r²SCAN run on Ge3 Sc10 Te3 in P6̄2m, hexagonal, Ge_Te[0], 32-atom cell finished: density of states within about 0.4 eV of the Fermi level = 0.745 states/eV per atom
GGA-PBEsol run on Ca1 Mg8 Rh4 in C2/m, monoclinic, V_Mg[0] (next to 6 Mg and 4 Rh), 26-atom cell, from the pure elements finished: formation energy = 1.83 eV
GGA-PBEsol run on As4 Cd2 Li4 Mg1 Zn1 in I4̄2m, tetragonal finished: bulk modulus = 53 GPa
PET-MAD-S 1.6 (machine-learned potential) run on B3 Os2 in P6₃/mmc, hexagonal finished: formation energy = -0.29 eV per atom
LDA run on LaAl2Ge2 in P-3m1, (11-20) surface, 6.4 Å film finished: density of states within about 0.2 eV of the Fermi level = 0.340 states/eV per atom
PET-MAD-S 1.6 (machine-learned potential) run on theta-Al₂O₃, Rh_Al (6-fold site), 1 in 24 finished: substitution energy = 6.39 eV
MS-PBEl run on Pd1 Si2 Y3 Zn3 in P31m, trigonal, V_Zn[0], 27-atom cell finished: density of states within about 0.4 eV of the Fermi level = 0.407 states/eV per atom
r²SCAN run on anatase (TiO₂), Sc_Ti, 1 in 10 finished: lattice constant a = 3.805 Å, lattice constant c = 9.616 Å, mean distance from the doped site to its 6 nearest neighbours = 2.067 Å, change in volume per atom = 1.802 %
r2SCAN+D3(BJ) run on Au1 H1 Te1 in P1̄, triclinic, V_Au[0] (2-fold site), 36-atom cell, from the pure elements finished: formation energy = 0.59 eV
GGA-PBEsol run on Co1 Fe2 Mn1 Ni2 in P4mm, tetragonal finished: formation energy = -0.01 eV per atom
LDA run on Cl2 La2 Pb1 in P3̄m1, trigonal, V_Cl[0], 30-atom cell finished: computed widest gap near the Fermi level = 0.318 eV, computed gap between filled and empty levels = 0.000 eV
r²SCAN run on Al2 Ge1 Te1 (110) in I4̄2d, tetragonal, 10.5 Å film finished: surface energy = 0.69 J/m²
r2SCAN+D3(BJ) run on Hf1 Se6 Ti2 in P3̄1m, trigonal finished: volume = 23.0 Å³ per atom
GGA-PBEsol run on BaZrP2 in C2/m finished: bulk modulus = 77 GPa
LDA run on Pd3 S8 in R3̄, rhombohedral, N_S (4-fold site), 1 in 24 finished: density of states within about 0.4 eV of the Fermi level = 0.431 states/eV per atom
HSE run on SnGe2Te3 in P3m1, neutral O interstitial, 24-atom cell finished: computed widest gap near the Fermi level = 0.329 eV, computed gap between filled and empty levels = 0.155 eV
r²SCAN run on Bi1 Sc2 Te1 in R3̄m, rhombohedral, V_Te[0], 28-atom cell, from the pure elements finished: formation energy = 3.93 eV
HSE run on NbPd3Zn2 in P4/mmm, (110) surface, 8.0 Å film finished: work function = 4.27 eV
r²SCAN run on Pb2SSe in P4/nmm, (100) surface, 13.0 Å film finished: electron affinity = 3.40 eV
LDA run on In1 O3 Sc1 (112̄0) in R3m, rhombohedral, 6.8 Å film finished: ionization potential = 6.35 eV
OFR2 run on Au3 Pt1 in Pmm2, orthorhombic, V_Au[0] (site 3 of 3), 32-atom cell, Pt-rich (remark: doubtful: it includes the strain energy of another functional's geometry) finished: formation energy = 0.92 eV
HSE run on Fe1 Si2 (101) in P4/mmm, tetragonal, 9.5 Å film finished: density of states within about 0.2 eV of the Fermi level = 0.185 states/eV per atom
r²SCAN run on Al2 Ni1 Sr1 (001) in Cmcm, orthorhombic, 10.7 Å film finished: surface energy = 1.24 J/m²
GGA-PBEsol run on Br1 H1 In1 (001) in C2/m, monoclinic, 13.4 Å film finished: ionization potential = 5.19 eV
rev-vdW-DF2 run on Ge2 Si2 Ti5 W1 (100) in Cmmm, orthorhombic, 7.1 Å film (remark: doubtful: it includes the strain energy of another functional's geometry) finished: surface energy = 1.95 J/m²
r2SCAN+D3(BJ)-ATM run on Mg4Cu5Zn in P4/mmm finished: density of states within about 0.4 eV of the Fermi level = 0.269 states/eV per atom
r²SCAN run on Al2 Cu1 Rh3 in P4/mmm, tetragonal, V_Cu[0], 24-atom cell finished: density of states within about 0.4 eV of the Fermi level = 0.608 states/eV per atom
r2SCAN+D3(BJ) run on orthorhombic perovskite YGaO₃ (001), 10.5 Å film finished: ionization potential = 6.39 eV
GGA-PBEsol run on Ag1 C2 Li1 (112̄0) in P6̄m2, hexagonal, 5.6 Å film finished: ionization potential = 5.87 eV
GGA-PBEsol run on La2 Mg1 Zn1 (110) in P4/mmm, tetragonal, 10.7 Å film finished: density of states within about 0.2 eV of the Fermi level = 0.976 states/eV per atom
r²SCAN run on As2 Sb1 Sc4 Se1 in P2/m, monoclinic finished: density of states within about 0.4 eV of the Fermi level = 0.316 states/eV per atom
r²SCAN run on InGa4P2As3 in I-4m2 finished: hole mass (harmonic mean over directions) = 0.155 m_e